formula	symmetry	theory	result
NbAgAu<sub>3</sub>	Cm	PBEsol+DMFT	largest screened d-shell local moment in the paramagnetic phase 0.523 μB; maximum short-time (τ = 0) d-shell moment 1.871 μB; quasiparticle mass enhancement 1.270
MnCd<sub>3</sub>O<sub>4</sub>	Pmmm	PBEsol+DMFT	largest screened d-shell local moment in the paramagnetic phase 4.858 μB; maximum short-time (τ = 0) d-shell moment 4.872 μB